Q: What does RPBE on r2SCAN+rVV10 geometries give for single tungsten atom on free-standing graphene with a four-atom vacancy centred on one C with its three neighbours, its 6 edge atoms each bonded to one H (remark: the same calculation in r2SCAN+rVV10 missed its lab check; a lower state that displaces an atom of the sheet isn't counted)?
A: The binding energy (at its deepest site, against the free atom, positive if bound) is 1.91 eV and the energy relative to an adatom on the pristine sheet (at its deepest site) is -1.86 eV.

Task: estimate the RPBE on rescaled r2SCAN geometries result for the Cl_Cu-N_i pair in cubic Cu (Fm-3m) (supercell of 108 sites, pair distance 3.84 Å, 1 shared host neighbour, N with 6 neighbouring Cu) (remark: not checked against measurements).
Answer: binding energy (positive if they attract) 0.011 eV

Q: What does rev-vdW-DF2 on r2SCAN+rVV10 geometries give for lone zinc atom on a free-standing one-layer 1H-WSe2 membrane with one vacant Se column (two Se atoms missing) (remark: the same calculation in r2SCAN+rVV10 missed its lab check)?
A: The binding energy (at its deepest site, against the free atom, positive if bound) is -0.16 eV, the energy relative to the free atom (at the transition state for passing through) is 2.06 eV, the energy relative to an adatom on the pristine sheet (at its deepest site) is 0.30 eV and the energy relative to an adatom on the pristine sheet (at the transition state for passing through) is 2.20 eV.

Q: What does RPBE on r2SCAN+rVV10 geometries give for one Ir atom on suspended single-layer 1T-SnS2 with a closest-spaced pair of V_S, one per face (remark: the same calculation in r2SCAN+rVV10 missed its lab check)?
A: The binding energy (at its deepest site, against the free atom, positive if bound) is 6.01 eV, the energy relative to the free atom (at the transition state for passing through) is -3.81 eV, the energy relative to an adatom on the pristine sheet (at its deepest site) is -1.02 eV and the energy relative to an adatom on the pristine sheet (at the transition state for passing through) is 1.18 eV.

Task: estimate the r2SCAN+rVV10 result for single Bi atom on freestanding pristine monolayer 1H-MoSe2 (remark: this method missed its lab check).
Answer: binding energy (at its deepest site, against the free atom, positive if bound) 0.33 eV, energy relative to the free atom (at the transition state for passing through) 5.47 eV, energy relative to bulk Bi (at its deepest site) 2.22 eV and energy relative to bulk Bi (at the transition state for passing through) 8.01 eV

Task: estimate the HSE06+rVV10 on r2SCAN+rVV10 geometries result for one Sc atom on free-standing pristine monolayer h-BN (remark: the same calculation in r2SCAN+rVV10 missed its lab check).
Answer: binding energy (at its deepest site, against the free atom, positive if bound) 0.29 eV and energy relative to the free atom (at the transition state for passing through) 5.14 eV

Q: What does r2SCAN+rVV10 give for one In atom on free-standing monolayer 1H-MoTe2 with one Mo vacancy (remark: this method missed its lab check)?
A: The binding energy (at its deepest site, against the free atom, positive if bound) is 3.63 eV, the energy relative to the free atom (at the transition state for passing through) is -1.76 eV, the energy relative to bulk In (at its deepest site) is -0.98 eV, the energy relative to bulk In (at the transition state for passing through) is 0.88 eV, the energy relative to an adatom on the pristine sheet (at its deepest site) is -2.36 eV and the energy relative to an adatom on the pristine sheet (at the transition state for passing through) is -0.50 eV.

Q: What does RPBE on r2SCAN+rVV10 geometries give for one Zn atom on a free-standing 1H-MoS2 monolayer with an S tetravacancy, two adjacent sites vacant in both the top and bottom faces (remark: the same calculation in r2SCAN+rVV10 missed its lab check)?
A: The binding energy (at its deepest site, against the free atom, positive if bound) is 0.30 eV, the energy relative to the free atom (at the transition state for passing through) is 1.74 eV, the energy relative to an adatom on the pristine sheet (at its deepest site) is -0.45 eV and the energy relative to an adatom on the pristine sheet (at the transition state for passing through) is 1.59 eV.